With r2SCAN meta-GGA, we obtain for MgPt2Cu (space group P4/mmm) a CIE 1976 lightness of 80, an a* value of 2, a b* coordinate in CIELAB colour space of 2 and a colour coordinate C* (CIELAB) of 3.

With r2SCAN meta-GGA, we obtain for Sc2PtAlS (space group P4/nmm) a CIE 1976 lightness of 71, an a* value of 4, a b* coordinate in CIELAB colour space of 5 and a colour coordinate C* (CIELAB) of 6.

Calculations on GeSnTm (space group Cmcm) with r2SCAN meta-GGA yield a CIE 1976 lightness of 77, an a* value of 4, a b* coordinate in CIELAB colour space of 1 and a colour coordinate C* (CIELAB) of 4.

With r2SCAN meta-GGA, we obtain for CoFeGeZn (space group I-4m2) a CIE 1976 lightness of 76, an a* value of 1, a b* coordinate in CIELAB colour space of 4 and a colour coordinate C* (CIELAB) of 4.

With r2SCAN meta-GGA, we obtain for Nb14PtSn (space group Cmmm) a CIE 1976 lightness of 82, an a* value of 1, a b* coordinate in CIELAB colour space of 6 and a colour coordinate C* (CIELAB) of 6.

Calculations on GaN2Y3 (space group P63/mmc) with r2SCAN meta-GGA yield a CIE 1976 lightness of 70, an a* value of 5, a b* coordinate in CIELAB colour space of 12 and a colour coordinate C* (CIELAB) of 13.

Calculations on Al3CoCu2HfZr2 (space group Amm2) with r2SCAN meta-GGA yield a CIE 1976 lightness of 77, an a* value of -1, a b* coordinate in CIELAB colour space of 1 and a colour coordinate C* (CIELAB) of 1.

Calculations on Hf4NbZn3 (space group P4/mmm) with r2SCAN meta-GGA yield a CIE 1976 lightness of 78, an a* value of -1, a b* coordinate in CIELAB colour space of 1 and a colour coordinate C* (CIELAB) of 1.

Calculations on BaPd2BiSb (space group P21/m) with r2SCAN+rVV10 yield a CIE 1976 lightness of 70, an a* value of 13, a b* coordinate in CIELAB colour space of 17 and a colour coordinate C* (CIELAB) of 21.

With r2SCAN+rVV10, we obtain for C22H16AgN2O8S8 (space group P-1) a CIE 1976 lightness of 41, an a* value of -8, a b* coordinate in CIELAB colour space of -6 and a colour coordinate C* (CIELAB) of 10.

With r2SCAN meta-GGA, we obtain for SbSnV6 (space group Pm-3) a CIE 1976 lightness of 82, an a* value of 0.00, a b* coordinate in CIELAB colour space of 1 and a colour coordinate C* (CIELAB) of 1.

Calculations on VRh6Ge (space group P4/mmm) with r2SCAN meta-GGA yield a CIE 1976 lightness of 89, an a* value of -1, a b* coordinate in CIELAB colour space of 1 and a colour coordinate C* (CIELAB) of 1.

With r2SCAN meta-GGA, we obtain for Al2Ni5 (space group Cccm) a CIE 1976 lightness of 83, an a* value of 0.00, a b* coordinate in CIELAB colour space of 6 and a colour coordinate C* (CIELAB) of 6.

Calculations on Ir9Ti2Zn (space group P4/mmm) with r2SCAN meta-GGA yield a CIE 1976 lightness of 83, an a* value of -1, a b* coordinate in CIELAB colour space of -3 and a colour coordinate C* (CIELAB) of 3.

Calculations on CuNi2Zn9 (space group P-1) with r2SCAN meta-GGA yield a CIE 1976 lightness of 81, an a* value of -3, a b* coordinate in CIELAB colour space of -4 and a colour coordinate C* (CIELAB) of 5.

Calculations on Au2HfPt5 (space group I4/mmm) with r2SCAN meta-GGA yield a CIE 1976 lightness of 83, an a* value of -2, a b* coordinate in CIELAB colour space of 1 and a colour coordinate C* (CIELAB) of 2.